First-principles data

crystal, case, functional, remark, result
CH3CHOH on O-precovered Ru(0001) (9.8 O/nm²), supercell area of 1.02 nm², optB88-vdW//rev-vdW-DF2, the same calculation in rev-vdW-DF2 missed its lab check on clean surfaces, "E_form (ref. CH4(g), H2O(g), H2(g)) 1.43 eV; change in E_ads with respect to the pristine surface (positive = less strongly bound) 0.18 eV"
CH2CH2OH adsorbate on Rh(111) predosed with 1.3 hfac per square nanometre, "1.57 nm² cell, hfac: hexafluoroacetylacetonate", optB88-vdW//rev-vdW-DF2, the same calculation in rev-vdW-DF2 missed its lab check on clean surfaces, "E_form (ref. CH4(g), H2O(g), H2(g)) 0.92 eV"